Simulation summary

1T-SnSe2, +1% uniaxial deformation along [11-20] by PBE+D3(BJ) → E_strained − E_unstrained 0.687 meV atom⁻¹, σ (uniaxial, tension positive) 0.848 GPa
fluorite MgF2, -3% uniaxial deformation along [110] by PET-OMAD-S (machine-learned potential) → E_strained − E_unstrained 1.245 meV atom⁻¹, σ (uniaxial, tension positive) -1.420 GPa
Cd2SeTe (P-4m2), +3% biaxial strain in the (001) plane, other dimensions held by Stillinger-Weber (force field) → E_strained − E_unstrained 17.73 meV atom⁻¹, mean in-plane stress σ∥ (positive = tensile) 2.921 GPa
monoclinic TiNbGe2Si2 (No. 5), sheared by +0.75% between the [010] and [100] axes by PET-OMAD-S (machine-learned potential) → E_strained − E_unstrained 0.271 meV atom⁻¹, shear stress 0.766 GPa
orthorhombic ordered Hf0.25Zr0.5Ti0.25O2 (No. 21), +3.6% biaxial (001) strain at constant perpendicular cell length by SevenNet-0 (machine-learned potential) → E_strained − E_unstrained 39.22 meV atom⁻¹, mean in-plane stress σ∥ (positive = tensile) 11.77 GPa
Co3Cu (P-3m1), +1.5% biaxial strain in the (11-20) plane, other dimensions held by MEAM (force field) → E_strained − E_unstrained 6.409 meV atom⁻¹, mean in-plane stress σ∥ (positive = tensile) 5.855 GPa
hexagonal WCu5 (No. 182), sheared by +3.6% between the [1-100] and [11-20] axes by EAM (force field) → E_strained − E_unstrained -15.58 meV atom⁻¹, shear stress -2.734 GPa
trigonal Se (No. 152), (0001) biaxial strain, ε = -2% by PBE+D3(BJ) → E_strained − E_unstrained 2.224 meV atom⁻¹, mean in-plane stress σ∥ (positive = tensile) -0.708 GPa
hexagonal Ti2NBr (No. 187), (0001) biaxial strain, ε = +2% by PET-OMat-S (machine-learned potential) → E_strained − E_unstrained 10.85 meV atom⁻¹, mean in-plane stress σ∥ (positive = tensile) 6.048 GPa
MnOTe (Imm2), +1% biaxial strain in the (001) plane by MACE-MPA-0 (machine-learned potential) (remark: doubtful) → E_strained − E_unstrained 0.003 meV atom⁻¹, mean in-plane stress σ∥ (positive = tensile) 0.017 GPa
tetragonal FeCoPtNi5 (No. 123), -2.4% uniaxial deformation along [110] by PET-OMat-S (machine-learned potential) → E_strained − E_unstrained 5.871 meV atom⁻¹, σ (uniaxial, tension positive) -7.067 GPa
antiferrodistortive EuTiO3, (001) biaxial strain, ε = -1.2% by MACE-MPA-0 (machine-learned potential) → E_strained − E_unstrained 3.327 meV atom⁻¹, mean in-plane stress σ∥ (positive = tensile) -3.708 GPa
fluorite-type Al2Cu (Fm-3m), -1.5% biaxial strain in the (001) plane by EAM (force field) → E_strained − E_unstrained 6.682 meV atom⁻¹, mean in-plane stress σ∥ (positive = tensile) -4.644 GPa
tetragonal FeGa2Te4 (No. 111), (001) biaxial strain, ε = +3% by SevenNet-0 (machine-learned potential) (remark: not the ground state) → E_strained − E_unstrained 5.845 meV atom⁻¹, mean in-plane stress σ∥ (positive = tensile) 0.949 GPa
monoclinic ordered Ga1.5Al0.5O3 (No. 8), (100) biaxial strain, ε = -2.4% by DFT (PBE) → E_strained − E_unstrained 9.868 meV atom⁻¹, mean in-plane stress σ∥ (positive = tensile) -6.136 GPa
Mg2ScTa (Pmm2), +2% biaxial strain in the (001) plane by MACE-MPA-0 (machine-learned potential) → E_strained − E_unstrained 5.459 meV atom⁻¹, mean in-plane stress σ∥ (positive = tensile) 2.091 GPa